[PET-OMat-S (machine-learned potential)] CdCoSe2 in R3m: formation energy = -0.24 eV per atom
[GGA-PBE] InGaBi2 in P-4m2 (remark: doubtful): density of states within about 0.2 eV of the Fermi level = 0.243 states/eV per atom